Relaxed structures from a DFT study of Cu substituting for Al at the coincidence interface of Al3Sc(111) with N-terminated wurtzite AlN(000-1)

They can include metastable forms and reference structures, such as a clean host or a free molecule. Learned potentials proposed many of the starting structures, and made any amorphous part.

A periodic cell (Al133N52Sc27), relaxed in r2SCAN with the first 42 atoms held:
212
Lattice="11.5584 0 0 -5.7792 10.0099 0 0.4357 -1.8215 26.6868" pbc="T T T"
Al 9.463 2.091 21.524
N 1.896 -0.734 21.646
N 5.02 0.044 21.645
N 8.093 0.797 21.587
N -0.288 1.554 21.588
N 5.932 3.157 21.632
N -2.54 3.924 21.591
N 0.586 4.606 21.641
N 3.678 5.422 21.628
N -1.651 6.96 21.646
N 4.521 8.515 21.634
N 2.839 2.342 21.706
N 6.767 6.238 21.708
N 1.432 7.695 21.701
Al 0.093 -0.245 22.242
Al 3.24 0.523 22.241
Al 6.345 1.363 22.238
Al 4.173 3.673 22.249
Al -1.172 5.153 22.244
Al 1.919 5.875 22.246
Al 4.947 6.727 22.242
Al -3.413 7.491 22.241
Al -0.34 8.261 22.237
Al 8.54 -0.987 22.253
Al 1.031 2.829 22.266
Al 7.252 4.425 22.26
Al 2.216 -0.417 24.783
Al 5.123 -0.433 24.786
Al 5.075 4.538 24.823
Al 2.209 4.629 24.821
Al -2.12 7.066 24.789
Al 3.72 7.064 24.816
Al 8.05 -0.421 24.884
Al 10.939 -0.405 24.853
Al 6.552 2.018 24.858
Al 0.74 2.106 24.886
Sc 3.612 2.074 24.883
Al 7.989 4.525 24.888
Al -0.712 4.599 24.859
Sc 6.587 7.032 24.88
Sc 0.801 7.121 24.885
Sc 9.444 2.069 24.973
Al 3.224 2.238 0.534
Al 4.664 4.734 0.521
Al 1.759 4.772 0.537
Al 6.094 7.229 0.543
Al 0.315 7.257 0.523
Al -4.002 9.76 0.531
Al -1.125 9.751 0.531
Al 1.802 9.753 0.541
Al 4.676 9.759 0.522
Sc 6.116 2.212 0.579
Al 9.018 2.236 0.582
Sc 0.354 2.271 0.581
Al 7.535 4.732 0.578
Al -1.122 4.77 0.579
Sc -2.594 7.26 0.578
Sc 3.219 7.251 0.576
Al 0.319 0.594 2.915
Sc 3.207 0.592 2.902
Al 6.104 0.588 2.918
Sc 8.994 0.586 2.928
Al -1.125 3.103 2.95
Al 1.764 3.106 2.916
Al 4.657 3.089 2.922
Al -2.579 5.597 2.948
Sc 0.32 5.612 2.916
Al 3.205 5.61 2.921
Sc 6.084 5.595 2.925
Al -4.025 8.096 2.915
Al -1.133 8.102 2.917
Al 1.771 8.102 2.923
Al 4.648 8.094 2.925
Al 7.541 3.089 2.957
Al 7.531 1.441 5.321
Al 10.412 1.442 5.313
Al 1.744 1.45 5.267
Al 4.65 1.451 5.264
Al 0.307 3.969 5.3
Sc 3.205 3.977 5.264
Al 6.086 3.953 5.332
Al -1.13 6.446 5.3
Al 7.516 6.44 5.305
Al 1.759 6.461 5.305
Al 4.644 6.452 5.323
Al -2.588 8.948 5.273
Sc 6.078 8.944 5.267
Sc 0.317 8.952 5.271
Al 3.199 8.955 5.319
Sc 8.971 3.949 5.351
Al 3.176 2.377 7.475
Al 4.657 -0.284 7.564
Al 1.708 -0.193 7.577
Al 7.489 -0.232 7.697
Al 10.411 -0.182 7.681
Sc 0.294 2.349 7.674
Sc 6.043 2.253 7.727
Al 8.932 2.271 7.725
Al -1.144 4.792 7.704
Al 1.767 4.809 7.669
Al 4.656 4.798 7.746
Sc -2.625 7.253 7.666
Al 0.292 7.263 7.652
Sc 3.198 7.306 7.726
Al 6.086 7.341 7.692
Al 7.497 4.765 7.75
Al 3.323 0.88 9.483
Al -1.305 8.184 9.932
Al 0.423 0.779 9.97
Al 1.655 8.068 10.045
Al -4.032 8.469 10.026
Sc 8.835 0.599 10.127
Al -1.202 3.123 10.112
Al 2.061 3.126 10.053
Al 7.436 3.111 10.119
Sc 0.344 5.536 10.071
Al 3.309 5.591 10.143
Sc 6.217 5.799 10.128
Al 4.657 8.244 10.052
Al 5.858 0.487 10.185
Al -2.541 5.611 10.168
Sc 4.413 3.553 11.969
Sc 3.162 0.362 12.136
Sc 0.047 -0.56 12.337
Al 0.739 2.67 12.328
Al -3.279 7.356 12.328
Sc -0.028 8.313 12.326
Al 6.578 1.523 12.445
Al 7.418 4.382 12.445
Al -1.236 4.954 12.432
Al 1.905 6.177 12.415
Al 4.788 6.631 12.403
Al 2.946 8.831 12.445
Al 9.369 2.208 12.47
N 4.147 3.597 14.177
N 3.258 0.513 14.255
N 1.001 2.823 14.258
N 1.922 5.892 14.339
N 5.012 6.661 14.34
N -3.417 7.421 14.281
N 0.133 -0.273 14.405
N 6.416 1.279 14.363
N 9.475 2.053 14.401
N 7.261 4.397 14.368
N -1.181 5.141 14.354
N -0.297 8.232 14.382
N 2.81 8.997 14.404
Al 1.938 -0.775 14.836
Al 5.031 0.028 14.849
Al 2.817 2.325 14.754
Al 5.906 3.101 14.805
Al 0.597 4.62 14.84
Al 3.692 5.353 14.828
Al 6.792 6.177 14.849
Al 8.165 0.767 14.92
Al -0.308 1.532 14.879
Al -2.524 3.86 14.883
Al -1.632 6.941 14.852
Al 1.485 7.696 14.881
Al 4.568 8.448 14.9
N 1.936 -0.765 16.745
N 2.809 2.325 16.689
N 5.904 3.107 16.728
N 0.59 4.622 16.747
N 3.693 5.385 16.747
N 5.022 0.028 16.753
N 8.149 0.789 16.837
N -0.306 1.559 16.803
N -2.53 3.862 16.81
N 6.8 6.193 16.752
N -1.649 6.945 16.758
N 1.466 7.699 16.776
N 4.574 8.465 16.792
Al 8.574 -1.038 17.308
Al 0.148 -0.266 17.269
Al 3.246 0.54 17.278
Al 6.34 1.318 17.279
Al 9.479 2.075 17.346
Al 1.056 2.841 17.281
Al 4.131 3.599 17.282
Al 7.227 4.398 17.275
Al -1.179 5.16 17.284
Al 1.917 5.906 17.294
Al 5.021 6.671 17.302
Al -3.42 7.455 17.305
Al -0.312 8.234 17.283
N 8.551 -1.038 19.204
N 0.141 -0.265 19.176
N 3.236 0.544 19.192
N 6.323 1.324 19.18
N 1.069 2.842 19.185
N 4.135 3.612 19.19
N 7.222 4.426 19.182
N -1.175 5.179 19.183
N 1.907 5.914 19.2
N 5.012 6.693 19.205
N -3.426 7.463 19.21
N -0.315 8.245 19.198
N 9.472 2.082 19.339
Al 1.915 -0.752 19.741
Al 5.008 0.029 19.737
Al 8.051 0.728 19.678
Al -0.207 1.528 19.682
Al 5.911 3.128 19.74
Al -2.56 3.986 19.68
Al 0.591 4.627 19.746
Al 3.683 5.408 19.737
Al -1.641 6.967 19.743
Al 4.558 8.487 19.738
Al 2.833 2.335 19.775
Al 6.777 6.213 19.773
Al 1.444 7.692 19.766

A periodic cell (Al132CuN52Sc27), relaxed in r2SCAN with the first 42 atoms held:
212
Lattice="11.5584 0 0 -5.7792 10.0099 0 0.4357 -1.8215 26.6868" pbc="T T T"
Al 9.463 2.091 21.524
N 1.896 -0.734 21.646
N 5.02 0.044 21.645
N 8.093 0.797 21.587
N -0.288 1.554 21.588
N 5.932 3.157 21.632
N -2.54 3.924 21.591
N 0.586 4.606 21.641
N 3.678 5.422 21.628
N -1.651 6.96 21.646
N 4.521 8.515 21.634
N 2.839 2.342 21.706
N 6.767 6.238 21.708
N 1.432 7.695 21.701
Al 0.093 -0.245 22.242
Al 3.24 0.523 22.241
Al 6.345 1.363 22.238
Al 4.173 3.673 22.249
Al -1.172 5.153 22.244
Al 1.919 5.875 22.246
Al 4.947 6.727 22.242
Al -3.413 7.491 22.241
Al -0.34 8.261 22.237
Al 8.54 -0.987 22.253
Al 1.031 2.829 22.266
Al 7.252 4.425 22.26
Al 2.216 -0.417 24.783
Al 5.123 -0.433 24.786
Al 5.075 4.538 24.823
Al 2.209 4.629 24.821
Al -2.12 7.066 24.789
Al 3.72 7.064 24.816
Al 8.05 -0.421 24.884
Al 10.939 -0.405 24.853
Al 6.552 2.018 24.858
Al 0.74 2.106 24.886
Sc 3.612 2.074 24.883
Al 7.989 4.525 24.888
Al -0.712 4.599 24.859
Sc 6.587 7.032 24.88
Sc 0.801 7.121 24.885
Sc 9.444 2.069 24.973
Al 3.236 2.218 0.54
Al 4.674 4.712 0.526
Al 1.773 4.75 0.543
Al 0.328 7.238 0.525
Al 6.107 7.208 0.544
Al -3.988 9.741 0.54
Al -1.114 9.732 0.54
Al 1.812 9.731 0.542
Al 4.69 9.739 0.525
Sc 0.366 2.25 0.585
Sc 6.13 2.192 0.581
Al 9.031 2.216 0.58
Al -1.109 4.749 0.582
Al 7.547 4.713 0.58
Sc -2.582 7.239 0.586
Sc 3.232 7.231 0.581
Sc 9.02 0.549 2.925
Al 0.347 0.563 2.933
Sc 3.23 0.557 2.921
Al 6.125 0.551 2.926
Al 1.791 3.068 2.925
Al 4.679 3.052 2.93
Sc 0.344 5.574 2.924
Al 3.228 5.565 2.933
Sc 6.11 5.558 2.927
Al -4 8.062 2.93
Al -1.11 8.067 2.929
Al 1.791 8.065 2.931
Al 4.676 8.06 2.93
Al -1.1 3.066 2.956
Al 7.569 3.053 2.953
Al -2.555 5.561 2.958
Al 1.784 1.398 5.299
Al 4.68 1.389 5.291
Al 7.577 1.378 5.305
Al 10.449 1.388 5.322
Al 0.347 3.911 5.309
Sc 3.235 3.896 5.287
Al 6.119 3.897 5.317
Al -1.099 6.395 5.313
Al 1.787 6.398 5.313
Al 4.671 6.396 5.312
Al 7.547 6.39 5.319
Al -2.553 8.891 5.297
Sc 0.344 8.897 5.282
Al 3.232 8.896 5.311
Sc 6.115 8.897 5.285
Sc 9.007 3.894 5.359
Sc 6.165 2.18 7.65
Al 4.619 -0.287 7.659
Al 7.538 -0.301 7.688
Al 1.809 -0.224 7.662
Al 10.453 -0.239 7.678
Al 3.278 2.179 7.674
Sc 0.35 2.288 7.673
Al -1.083 4.744 7.71
Al 1.832 4.713 7.694
Al 4.713 4.708 7.685
Sc -2.599 7.196 7.681
Al 0.314 7.221 7.675
Sc 3.233 7.23 7.707
Al 6.115 7.27 7.693
Al 9 2.232 7.755
Al 7.562 4.694 7.788
Al 0.454 0.705 9.935
Al 4.844 2.919 9.949
Al -1.293 8.105 9.945
Al 5.929 0.389 10.008
Al 2.079 2.985 10.031
Al 1.71 8.015 10.047
Al 4.661 8.173 10.05
Al -4.063 8.338 10.017
Sc 8.883 0.555 10.112
Al -1.171 3.063 10.112
Cu 7.638 3.137 10.051
Sc 0.392 5.467 10.104
Al 3.315 5.53 10.056
Sc 6.159 5.702 10.116
Al -2.572 5.496 10.152
Sc 3.222 0.561 11.956
Sc 0.081 -0.577 12.307
Al 6.398 1.617 12.296
Al 0.769 2.74 12.318
Sc 3.847 3.852 12.3
Al -3.241 7.33 12.298
Sc 0.029 8.45 12.295
Al 9.321 2.219 12.439
Al 7.411 4.356 12.378
Al -1.257 4.94 12.438
Al 1.932 6.208 12.432
Al 4.762 6.641 12.436
Al 2.99 8.869 12.443
N 3.234 0.547 14.147
N -3.418 7.447 14.24
N 6.365 1.341 14.269
N 0.974 2.852 14.27
N 7.237 4.406 14.329
N -0.308 8.272 14.349
N 8.568 -0.981 14.398
N 0.128 -0.245 14.377
N 9.448 2.069 14.368
N 4.094 3.639 14.359
N -1.196 5.166 14.354
N 1.894 5.94 14.375
N 5.009 6.699 14.379
Al 1.939 -0.744 14.795
Al 4.999 0.071 14.799
Al 2.769 2.317 14.793
Al 5.887 3.135 14.826
Al 6.791 6.194 14.831
Al -1.631 6.973 14.83
Al 8.117 0.805 14.874
Al -0.337 1.551 14.861
Al -2.547 3.88 14.857
Al 0.576 4.652 14.85
Al 3.667 5.433 14.898
Al 1.46 7.738 14.887
Al 4.561 8.49 14.894
N 1.931 -0.745 16.714
N 5.002 0.057 16.717
N 2.78 2.321 16.71
N 5.901 3.124 16.74
N 6.799 6.208 16.741
N -1.657 6.969 16.741
N 8.119 0.814 16.804
N -0.328 1.576 16.79
N -2.543 3.879 16.793
N 0.577 4.641 16.757
N 3.675 5.425 16.792
N 1.447 7.73 16.779
N 4.564 8.496 16.788
Al 8.561 -1.008 17.296
Al 0.141 -0.244 17.259
Al 3.233 0.547 17.287
Al 6.323 1.335 17.28
Al 9.457 2.09 17.33
Al 1.031 2.855 17.285
Al 4.114 3.615 17.27
Al 7.223 4.416 17.277
Al -1.196 5.178 17.274
Al 1.895 5.935 17.307
Al 5.021 6.702 17.303
Al -3.426 7.474 17.291
Al -0.329 8.263 17.274
N 8.546 -1.022 19.196
N 0.141 -0.253 19.169
N 3.231 0.548 19.195
N 6.313 1.33 19.179
N 1.057 2.852 19.186
N 4.126 3.621 19.185
N 7.217 4.437 19.184
N -1.187 5.191 19.178
N 1.894 5.93 19.208
N 5.012 6.709 19.206
N -3.431 7.476 19.2
N -0.325 8.26 19.192
N 9.462 2.09 19.33
Al 1.909 -0.745 19.743
Al 5.001 0.038 19.742
Al 8.043 0.739 19.68
Al -0.215 1.536 19.679
Al 5.902 3.137 19.737
Al -2.565 3.993 19.681
Al 0.581 4.638 19.745
Al 3.678 5.419 19.73
Al -1.648 6.977 19.74
Al 4.554 8.5 19.735
Al 2.825 2.344 19.772
Al 6.775 6.224 19.772
Al 1.437 7.707 19.764

A slab (Al132CuN52Sc27, net moment 6.4 μB), relaxed in r2SCAN with the first 42 atoms held:
212
Lattice="11.5584 0 0 -5.7792 10.0099 0 0 0 37.7" pbc="T T F"
N 8.093 0.797 13.529
N -0.288 1.554 13.53
Al 9.463 2.091 13.466
N 9.018 3.924 13.533
N 5.02 0.044 13.587
N 2.839 2.342 13.647
N 5.932 3.157 13.574
N 0.586 4.606 13.583
N 3.678 5.422 13.57
N 6.767 6.238 13.65
N -1.651 6.96 13.588
N 1.432 7.695 13.643
N 4.521 8.515 13.576
N -3.883 9.276 13.588
Al 3.24 0.523 14.183
Al 6.345 1.363 14.18
Al 1.031 2.829 14.208
Al 4.173 3.673 14.19
Al 7.252 4.425 14.202
Al -1.172 5.153 14.186
Al 1.919 5.875 14.188
Al 4.947 6.727 14.184
Al -3.413 7.491 14.183
Al -0.34 8.261 14.179
Al 2.761 9.023 14.195
Al 5.872 9.765 14.184
Al -2.12 7.066 16.731
Al -3.563 9.593 16.725
Al -0.656 9.577 16.728
Al 6.552 2.018 16.8
Al 0.74 2.106 16.828
Sc 3.612 2.074 16.824
Al 5.075 4.538 16.765
Al 7.989 4.525 16.83
Al -0.712 4.599 16.801
Al 2.209 4.629 16.763
Sc 6.587 7.032 16.822
Sc 0.801 7.121 16.827
Al 3.72 7.064 16.758
Al 2.271 9.589 16.826
Al 5.16 9.605 16.795
Sc 9.444 2.069 16.915
N 3.24 0.551 6.542
N 4.124 3.631 6.534
N 1.892 5.927 6.54
N 5.008 6.716 6.501
N -3.433 7.481 6.543
N -0.328 8.249 6.521
N 6.351 1.312 6.554
N 0.998 2.846 6.59
N 7.237 4.399 6.554
N -1.214 5.17 6.566
N 2.786 9.017 6.56
N 5.895 9.795 6.616
Al 5.07 0.016 6.836
N 9.461 2.09 6.814
Al 0.519 4.604 6.85
Al -1.601 6.952 6.843
Al 4.616 8.488 6.845
Al 8.087 0.833 6.874
Al -0.296 1.562 6.86
Al 2.733 2.363 6.864
Al 5.918 3.054 6.858
Al 9.06 3.909 6.875
Al 3.721 5.473 6.853
Al 6.728 6.217 6.852
Al 1.393 7.744 6.859
Al -3.929 9.295 6.878
N 4.981 0.037 8.811
Al 9.452 2.083 8.833
N 2.843 2.329 8.799
N 5.895 3.166 8.798
N 0.59 4.684 8.816
N 3.657 5.402 8.8
N 6.806 6.215 8.793
N -1.682 6.985 8.815
N 1.465 7.715 8.797
N 4.523 8.494 8.816
N -3.842 9.263 8.815
N 8.104 0.757 8.889
N 8.976 3.917 8.889
N -0.308 1.581 8.966
Al 6.319 1.326 9.183
Al 1.042 2.874 9.186
Al -1.202 5.192 9.195
Al 5 6.709 9.203
Al -0.334 8.254 9.205
Al 5.893 9.766 9.172
Al 3.244 0.541 9.296
Al 4.125 3.63 9.287
Al 7.218 4.434 9.29
Al 1.899 5.936 9.291
Al -3.424 7.479 9.295
Al 2.779 8.988 9.296
N 6.309 1.343 11.149
N 3.227 0.55 11.218
N 1.07 2.87 11.162
N 4.128 3.632 11.204
N 7.208 4.443 11.203
N -1.181 5.19 11.159
N 1.904 5.939 11.21
N 5.007 6.704 11.169
N -3.436 7.475 11.218
N -0.318 8.253 11.18
N 2.762 8.981 11.21
N 5.908 9.738 11.151
Al 8.073 0.78 11.543
Al -0.273 1.557 11.459
N 9.448 2.096 11.456
Al 5.015 0.041 11.64
Al 9.009 3.947 11.551
Al 0.578 4.636 11.643
Al -1.644 6.965 11.643
Al 4.556 8.501 11.639
Al 2.809 2.349 11.678
Al 5.908 3.13 11.656
Al 3.682 5.429 11.652
Al 6.768 6.224 11.681
Al 1.436 7.714 11.678
Al -3.891 9.273 11.657
Al 0.766 5.408 19.148
Sc 0.806 0.428 19.22
Al 3.676 0.388 19.168
Sc 6.568 0.367 19.224
Al 9.471 0.383 19.202
Al -0.662 2.932 19.203
Al 2.207 2.933 19.169
Al 5.119 2.894 19.152
Al 7.975 2.897 19.205
Sc -2.148 5.419 19.223
Sc 3.67 5.409 19.222
Al 6.543 5.382 19.174
Al -3.548 7.925 19.172
Al -0.684 7.912 19.167
Al 2.256 7.909 19.17
Al 5.122 7.923 19.153
Sc 0.78 3.753 21.543
Al -0.654 1.237 21.564
Al 2.226 1.241 21.555
Al 5.115 1.232 21.556
Al 8.002 1.232 21.571
Al -2.117 3.748 21.568
Al 3.667 3.745 21.555
Sc 6.548 3.731 21.562
Al -3.562 6.241 21.563
Al -0.672 6.245 21.551
Al 2.234 6.242 21.552
Al 5.12 6.239 21.561
Al -4.992 8.746 21.559
Sc -2.105 8.745 21.556
Al 0.784 8.743 21.557
Sc 3.675 8.741 21.553
Al 0.778 2.071 23.908
Sc 3.666 2.075 23.907
Sc 9.452 2.074 23.928
Al -0.664 4.572 23.925
Al 2.229 4.579 23.907
Al 5.119 4.566 23.933
Al 8 4.569 23.935
Al -2.111 7.074 23.922
Sc 0.784 7.077 23.901
Al 3.684 7.069 23.907
Sc 6.568 7.07 23.941
Al -3.545 9.577 23.922
Al -0.658 9.589 23.936
Al 2.224 9.587 23.938
Al 5.122 9.578 23.915
Al 6.56 2.078 23.959
Al 2.26 7.915 26.241
Sc 0.782 0.394 26.261
Al 3.68 0.407 26.292
Sc 6.567 0.423 26.337
Al 9.469 0.413 26.301
Al -0.68 2.897 26.302
Al 2.223 2.904 26.261
Al 5.11 2.907 26.317
Al 7.998 2.914 26.334
Sc -2.104 5.401 26.282
Al 0.788 5.426 26.266
Sc 3.675 5.418 26.277
Al 6.568 5.365 26.324
Al -3.529 7.912 26.321
Al -0.68 7.924 26.254
Al 5.14 7.902 26.299
Cu 4.782 1.427 28.362
Al 0.828 8.562 28.439
Sc 0.804 3.745 28.571
Al -0.644 6.234 28.628
Sc 3.68 8.732 28.636
Al 2.222 1.224 28.655
Al 8.229 1.343 28.685
Al 3.674 3.76 28.668
Al -3.541 6.196 28.676
Al 2.271 6.218 28.673
Al 5.125 6.197 28.685
Al -4.947 8.747 28.659
Sc -2.002 8.791 28.74
Al -0.618 1.223 28.758
Sc 6.536 3.636 28.823
Al -2.063 3.741 28.79
Al 6.232 0.452 30.125
Sc 3.823 2.006 30.926
Al -2.121 6.761 30.947
Sc 0.782 7.284 30.918
Al 5.25 9.57 30.95
Al 0.849 2.048 31.014
Al -0.444 4.651 31.012
Al 3.705 7.022 31.015
Sc 6.585 7.007 31.003
Al 2.244 4.597 31.107
Al 4.92 4.646 31.121
Al -3.664 9.617 31.078

A slab (Al132CuN52Sc27, net moment 6.4 μB), relaxed in r2SCAN with the first 42 atoms held:
212
Lattice="11.5584 0 0 -5.7792 10.0099 0 0 0 37.7" pbc="T T F"
N 8.093 0.797 13.529
N -0.288 1.554 13.53
Al 9.463 2.091 13.466
N 9.018 3.924 13.533
N 5.02 0.044 13.587
N 2.839 2.342 13.647
N 5.932 3.157 13.574
N 0.586 4.606 13.583
N 3.678 5.422 13.57
N 6.767 6.238 13.65
N -1.651 6.96 13.588
N 1.432 7.695 13.643
N 4.521 8.515 13.576
N -3.883 9.276 13.588
Al 3.24 0.523 14.183
Al 6.345 1.363 14.18
Al 1.031 2.829 14.208
Al 4.173 3.673 14.19
Al 7.252 4.425 14.202
Al -1.172 5.153 14.186
Al 1.919 5.875 14.188
Al 4.947 6.727 14.184
Al -3.413 7.491 14.183
Al -0.34 8.261 14.179
Al 2.761 9.023 14.195
Al 5.872 9.765 14.184
Al -2.12 7.066 16.731
Al -3.563 9.593 16.725
Al -0.656 9.577 16.728
Al 6.552 2.018 16.8
Al 0.74 2.106 16.828
Sc 3.612 2.074 16.824
Al 5.075 4.538 16.765
Al 7.989 4.525 16.83
Al -0.712 4.599 16.801
Al 2.209 4.629 16.763
Sc 6.587 7.032 16.822
Sc 0.801 7.121 16.827
Al 3.72 7.064 16.758
Al 2.271 9.589 16.826
Al 5.16 9.605 16.795
Sc 9.444 2.069 16.915
N 3.24 0.551 6.542
N 4.124 3.631 6.535
N 1.892 5.927 6.541
N 5.008 6.715 6.501
N -3.433 7.481 6.543
N -0.328 8.248 6.521
N 6.351 1.311 6.554
N 0.998 2.846 6.589
N 7.237 4.399 6.554
N -1.214 5.17 6.566
N 2.786 9.017 6.56
N 5.895 9.795 6.615
Al 5.07 0.015 6.836
N 9.461 2.089 6.814
Al 0.519 4.604 6.85
Al -1.601 6.952 6.843
Al 4.616 8.488 6.845
Al 8.087 0.833 6.874
Al -0.296 1.562 6.859
Al 2.733 2.363 6.864
Al 5.917 3.054 6.858
Al 9.06 3.909 6.875
Al 3.72 5.473 6.853
Al 6.728 6.216 6.852
Al 1.394 7.744 6.859
Al -3.929 9.295 6.878
N 4.981 0.037 8.811
Al 9.452 2.083 8.833
N 2.842 2.329 8.799
N 5.895 3.166 8.798
N 0.59 4.684 8.816
N 3.657 5.402 8.8
N 6.806 6.215 8.794
N -1.682 6.985 8.815
N 1.465 7.715 8.797
N 4.523 8.494 8.816
N -3.842 9.263 8.815
N 8.104 0.757 8.889
N 8.976 3.917 8.889
N -0.308 1.581 8.965
Al 6.319 1.326 9.183
Al 1.042 2.874 9.186
Al -1.202 5.192 9.195
Al 5 6.709 9.203
Al -0.334 8.254 9.205
Al 5.893 9.767 9.172
Al 3.244 0.541 9.296
Al 4.125 3.629 9.288
Al 7.218 4.434 9.29
Al 1.899 5.936 9.291
Al -3.425 7.479 9.295
Al 2.779 8.988 9.296
N 6.309 1.343 11.149
N 3.227 0.55 11.218
N 1.07 2.87 11.162
N 4.128 3.632 11.204
N 7.208 4.443 11.203
N -1.182 5.19 11.159
N 1.904 5.94 11.21
N 5.007 6.704 11.169
N -3.436 7.475 11.219
N -0.318 8.253 11.18
N 2.762 8.981 11.21
N 5.908 9.738 11.151
Al 8.073 0.78 11.544
Al -0.273 1.557 11.461
N 9.448 2.096 11.456
Al 5.014 0.041 11.64
Al 9.009 3.948 11.551
Al 0.578 4.636 11.643
Al -1.644 6.965 11.643
Al 4.556 8.501 11.639
Al 2.809 2.349 11.678
Al 5.908 3.131 11.656
Al 3.682 5.429 11.652
Al 6.768 6.224 11.681
Al 1.435 7.714 11.678
Al -3.892 9.273 11.656
Al 0.765 5.408 19.148
Sc 0.805 0.428 19.221
Al 3.676 0.387 19.168
Sc 6.567 0.368 19.225
Al 9.471 0.383 19.202
Al -0.662 2.932 19.203
Al 2.206 2.933 19.167
Al 5.119 2.895 19.151
Al 7.974 2.897 19.204
Sc -2.148 5.42 19.223
Sc 3.669 5.41 19.223
Al 6.543 5.383 19.175
Al -3.548 7.925 19.172
Al -0.684 7.913 19.167
Al 2.255 7.91 19.171
Al 5.122 7.923 19.152
Sc 0.781 3.751 21.543
Al -0.655 1.236 21.566
Al 2.225 1.24 21.555
Al 5.114 1.23 21.554
Al 8.003 1.231 21.571
Al -2.117 3.748 21.566
Al 3.667 3.745 21.551
Sc 6.547 3.731 21.558
Al -3.562 6.243 21.563
Al -0.672 6.245 21.552
Al 2.233 6.242 21.555
Al 5.117 6.242 21.561
Al -4.994 8.746 21.56
Sc -2.106 8.745 21.555
Al 0.784 8.741 21.558
Sc 3.674 8.741 21.557
Al 0.778 2.071 23.914
Sc 3.67 2.073 23.904
Al 6.564 2.075 23.946
Sc 9.451 2.073 23.927
Al -0.667 4.569 23.918
Al 2.23 4.575 23.907
Al 5.113 4.582 23.914
Al 8.001 4.576 23.927
Al -2.107 7.083 23.929
Sc 0.783 7.072 23.901
Al 3.672 7.083 23.926
Sc 6.561 7.079 23.942
Al -3.556 9.578 23.914
Al -0.655 9.581 23.935
Al 2.225 9.58 23.948
Al 5.115 9.58 23.925
Al 3.668 0.378 26.25
Al 0.787 5.401 26.248
Sc 0.779 0.4 26.274
Sc 6.57 0.416 26.335
Al 9.456 0.417 26.319
Al -0.682 2.895 26.301
Al 2.242 2.891 26.274
Al 5.134 2.945 26.256
Al 7.999 2.926 26.313
Sc -2.108 5.406 26.273
Sc 3.676 5.414 26.277
Al 6.566 5.401 26.31
Al -3.535 7.917 26.32
Al -0.647 7.918 26.287
Al 2.214 7.915 26.295
Al 5.103 7.923 26.319
Al 4.942 1.385 28.443
Cu 0.779 8.423 28.351
Sc 0.799 3.747 28.567
Al -0.626 6.271 28.607
Al 2.221 6.261 28.643
Al 2.184 1.223 28.676
Al 8.19 1.409 28.682
Al 3.657 3.822 28.699
Al -3.542 6.24 28.66
Al 5.09 6.249 28.686
Al -4.98 8.765 28.672
Sc -2.011 8.804 28.736
Sc 3.59 8.783 28.698
Al -0.652 1.246 28.772
Sc 6.534 3.74 28.765
Al -2.072 3.784 28.789
Al 6.417 0.15 30.137
Sc 3.837 1.988 30.927
Al -2.126 6.757 30.928
Sc 0.777 7.281 30.915
Al 0.853 2.059 31.03
Al -0.451 4.653 30.998
Al 3.69 7.014 31.013
Sc 6.579 7.012 31.005
Al 5.249 9.593 30.974
Al 2.241 4.6 31.098
Al 4.923 4.65 31.133
Al -3.662 9.618 31.095
